We ran BEEF-vdW on orthorhombic PdTi<sub>2</sub>SiGe (space group No. 26) and found that its cell volume per atom is 15.5 A^3/atom.
When the point defect Pd<sub>Ag</sub> in tetragonal AgW<sub>4</sub> (space group No. 87) (1 in every 5 substituted) is calculated with SCAN, the mean density of states in a window of roughly ±0.4 eV centred on E<sub>F</sub> is 0.756 states/eV per atom.